With r²SCAN with spin–orbit coupling, we obtain for electrons in LiHgPO4 (P-421m) a thermoelectric power (TEP) at 900 K with doping of 1e+18 per cubic centimetre of -535 μV/K, a thermoelectric power (TEP) at 900 K with doping of 1e+19 per cubic centimetre of -338 μV/K and a thermoelectric power (TEP) at 900 K with doping of 1e+20 per cubic centimetre of -157 μV/K.
With HSE06 with spin–orbit coupling, we obtain for holes in Ag2GeF6 (P21/c) (remark: The holes are so heavy that they may hop rather than move in bands, which the calculation assumes) a thermoelectric power (TEP) at 900 K with doping of 1e+18 per cubic centimetre of 926 μV/K, a thermoelectric power (TEP) at 900 K with doping of 1e+19 per cubic centimetre of 727 μV/K, a thermoelectric power (TEP) at 900 K with doping of 1e+20 per cubic centimetre of 529 μV/K and a thermoelectric power (TEP) at 900 K with doping of 1e+21 per cubic centimetre of 331 μV/K.
With HSE06 with spin–orbit coupling, we obtain for holes in K2ReH9 (P-62m) (remark: The holes are so heavy that they may hop rather than move in bands, which the calculation assumes) a thermoelectric power (TEP) at 900 K with doping of 1e+18 per cubic centimetre of 797 μV/K, a thermoelectric power (TEP) at 900 K with doping of 1e+19 per cubic centimetre of 598 μV/K, a thermoelectric power (TEP) at 900 K with doping of 1e+20 per cubic centimetre of 400 μV/K and a thermoelectric power (TEP) at 900 K with doping of 1e+21 per cubic centimetre of 202 μV/K.
With r²SCAN with spin–orbit coupling, we obtain for electrons in La2Te4O11 (C2/c) a thermoelectric power (TEP) at 900 K with doping of 1e+18 per cubic centimetre of -759 μV/K, a thermoelectric power (TEP) at 900 K with doping of 1e+19 per cubic centimetre of -561 μV/K, a thermoelectric power (TEP) at 900 K with doping of 1e+20 per cubic centimetre of -363 μV/K and a thermoelectric power (TEP) at 900 K with doping of 1e+21 per cubic centimetre of -170 μV/K.
With HSE06 with spin–orbit coupling, we obtain for electrons in CdAs2 (I4122) a thermoelectric power (TEP) at 900 K with doping of 1e+18 per cubic centimetre of -505 μV/K, a thermoelectric power (TEP) at 900 K with doping of 1e+19 per cubic centimetre of -324 μV/K and a thermoelectric power (TEP) at 900 K with doping of 1e+20 per cubic centimetre of -150 μV/K.
With HSE06 with spin–orbit coupling, we obtain for holes in InS (I4/mmm) a thermoelectric power (TEP) at 900 K with doping of 1e+18 per cubic centimetre of 120 μV/K, a thermoelectric power (TEP) at 900 K with doping of 1e+19 per cubic centimetre of 383 μV/K, a thermoelectric power (TEP) at 900 K with doping of 1e+20 per cubic centimetre of 232 μV/K and a thermoelectric power (TEP) at 900 K with doping of 1e+21 per cubic centimetre of 103 μV/K.
Calculations on holes in Li2SiF6 (P321) with HSE06 with spin–orbit coupling (remark: The holes are so heavy that they may hop rather than move in bands, which the calculation assumes) yield a thermoelectric power (TEP) at 900 K with doping of 1e+18 per cubic centimetre of 918 μV/K, a thermoelectric power (TEP) at 900 K with doping of 1e+19 per cubic centimetre of 720 μV/K, a thermoelectric power (TEP) at 900 K with doping of 1e+20 per cubic centimetre of 521 μV/K and a thermoelectric power (TEP) at 900 K with doping of 1e+21 per cubic centimetre of 323 μV/K.
With r²SCAN with spin–orbit coupling, we obtain for holes in C3H11AlOSi (C2/c) (remark: The holes are so heavy that they may hop rather than move in bands, which the calculation assumes) a thermoelectric power (TEP) at 900 K with doping of 1e+18 per cubic centimetre of 780 μV/K, a thermoelectric power (TEP) at 900 K with doping of 1e+19 per cubic centimetre of 581 μV/K, a thermoelectric power (TEP) at 900 K with doping of 1e+20 per cubic centimetre of 382 μV/K and a thermoelectric power (TEP) at 900 K with doping of 1e+21 per cubic centimetre of 179 μV/K.
Calculations on holes in Ca2(PO4)Cl (Pbcm) with r²SCAN with spin–orbit coupling yield a thermoelectric power (TEP) at 900 K with doping of 1e+18 per cubic centimetre of 784 μV/K, a thermoelectric power (TEP) at 900 K with doping of 1e+19 per cubic centimetre of 586 μV/K, a thermoelectric power (TEP) at 900 K with doping of 1e+20 per cubic centimetre of 388 μV/K and a thermoelectric power (TEP) at 900 K with doping of 1e+21 per cubic centimetre of 190 μV/K.
Calculations on holes in Ni2In-type SrF2 (P63/mmc) with r²SCAN with spin–orbit coupling yield a thermoelectric power (TEP) at 900 K with doping of 1e+18 per cubic centimetre of 845 μV/K, a thermoelectric power (TEP) at 900 K with doping of 1e+19 per cubic centimetre of 647 μV/K, a thermoelectric power (TEP) at 900 K with doping of 1e+20 per cubic centimetre of 449 μV/K and a thermoelectric power (TEP) at 900 K with doping of 1e+21 per cubic centimetre of 253 μV/K.
With HSE06 with spin–orbit coupling, we obtain for electrons in AlAsO3 (R-3) a thermoelectric power (TEP) at 900 K with doping of 1e+18 per cubic centimetre of -784 μV/K, a thermoelectric power (TEP) at 900 K with doping of 1e+19 per cubic centimetre of -586 μV/K, a thermoelectric power (TEP) at 900 K with doping of 1e+20 per cubic centimetre of -388 μV/K and a thermoelectric power (TEP) at 900 K with doping of 1e+21 per cubic centimetre of -190 μV/K.
Calculations on electrons in SrYAgTe2S (Cmcm) with r²SCAN with spin–orbit coupling (remark: The undoped crystal's own electrons and holes change the coefficient by 10 μV/K or more up to 10¹⁸ per cm³ at 900 K, and the second set's often at heavier doping and lower temperature too. Those values hang on the gap, and on giving electrons and holes the same relaxation time. r2SCAN usually makes a gap too narrow. HSE06 gives these bands a gap of 1.39 eV) yield a thermoelectric power (TEP) at 900 K with doping of 1e+18 per cubic centimetre of -568 μV/K, a thermoelectric power (TEP) at 900 K with doping of 1e+19 per cubic centimetre of -382 μV/K, a thermoelectric power (TEP) at 900 K with doping of 1e+20 per cubic centimetre of -198 μV/K and a thermoelectric power (TEP) at 900 K with doping of 1e+21 per cubic centimetre of -70 μV/K.
With r²SCAN with spin–orbit coupling, we obtain for holes in AgGa(SO4)2 (C2/m) (remark: The holes are so heavy that they may hop rather than move in bands, which the calculation assumes) a thermoelectric power (TEP) at 900 K with doping of 1e+18 per cubic centimetre of 828 μV/K, a thermoelectric power (TEP) at 900 K with doping of 1e+19 per cubic centimetre of 630 μV/K, a thermoelectric power (TEP) at 900 K with doping of 1e+20 per cubic centimetre of 431 μV/K and a thermoelectric power (TEP) at 900 K with doping of 1e+21 per cubic centimetre of 230 μV/K.
Calculations on electrons in Sr4MgRe2O12 (R-3m) with r²SCAN with spin–orbit coupling yield a thermoelectric power (TEP) at 900 K with doping of 1e+18 per cubic centimetre of -810 μV/K, a thermoelectric power (TEP) at 900 K with doping of 1e+19 per cubic centimetre of -612 μV/K, a thermoelectric power (TEP) at 900 K with doping of 1e+20 per cubic centimetre of -413 μV/K and a thermoelectric power (TEP) at 900 K with doping of 1e+21 per cubic centimetre of -214 μV/K.
With r²SCAN with spin–orbit coupling, we obtain for electrons in NaCuTiS3 (Pnma) (remark: The undoped crystal's own electrons and holes change the coefficient by 10 μV/K or more up to 10¹⁸ per cm³ at 300 K, up to 10²⁰ at 600 K and up to 10²⁰ at 900 K, and the second set's often at heavier doping and lower temperature too. Those values, of which some even have their sign reversed, hang on the gap, and on giving electrons and holes the same relaxation time. r2SCAN usually makes a gap too narrow. HSE06 gives these bands a gap of 0.96 eV) a thermoelectric power (TEP) at 900 K with doping of 1e+18 per cubic centimetre of 31 μV/K, a thermoelectric power (TEP) at 900 K with doping of 1e+19 per cubic centimetre of 16 μV/K, a thermoelectric power (TEP) at 900 K with doping of 1e+20 per cubic centimetre of -111 μV/K and a thermoelectric power (TEP) at 900 K with doping of 1e+21 per cubic centimetre of -129 μV/K.
With HSE06 with spin–orbit coupling, we obtain for electrons in NiPd3S4 (P42/m) a thermoelectric power (TEP) at 900 K with doping of 1e+18 per cubic centimetre of -570 μV/K, a thermoelectric power (TEP) at 900 K with doping of 1e+19 per cubic centimetre of -397 μV/K, a thermoelectric power (TEP) at 900 K with doping of 1e+20 per cubic centimetre of -206 μV/K and a thermoelectric power (TEP) at 900 K with doping of 1e+21 per cubic centimetre of -85 μV/K.